Computed values

compound & symmetry & method & result \\
\hline
monoclinic C$_{13}$H$_{13}$NOS & Pc, #7 & r2SCAN+rVV10 & computed bandgap 3.3 eV \\
Na4Mn3CrSe8 & R-3m & r2SCAN meta-GGA & V$_{zz}$(Mn) 0.61 ×10²¹ V/m²; Mn-site field-gradient asymmetry parameter 0.25; Mn quadrupolar coupling magnitude 4.87 MHz; highest pure quadrupole resonance frequency of manganese 1.44 MHz; V$_{zz}$(Cr) 0.53 ×10²¹ V/m²; Cr-site field-gradient asymmetry parameter 0.00 \\
triclinic C$_{18}$H$_{14}$CuN$_{8}$O$_{8}$S$_{2}$ & P$\bar{1}$, #2 & r2SCAN+rVV10 shifted to the HSE06 gap & n(589 nm) at 28° from c 1.68; real part of the refractive index at 589 nm with the electric field 39° off the b axis 1.90; 589 nm refractive index along an indicatrix axis inclined at 51° to a 2.07 \\
orthorhombic Ca$_{2}$Ga$_{5}$Sn & Cmcm, #63 & r2SCAN meta-GGA & formation energy -0.4 eV per atom \\